{"formula": "CdAlAsSe", "sg": "R3m", "xc": "r2SCAN", "hole effective mass in the Fröhlich model [m0]": 0.55, "Fröhlich-model mass m* of conduction electrons [m0]": 0.12}
{"formula": "MnP2O8", "sg": "C2/c", "case": "at 300 K", "xc": "r²SCAN+U", "lattice thermal conductivity (κ_l) along [100] [W/m·K]": 13, "lattice thermal conductivity κ_l in the b direction [W/m·K]": 7.8, "lattice part of the thermal conductivity along c [W/m·K]": 5.8}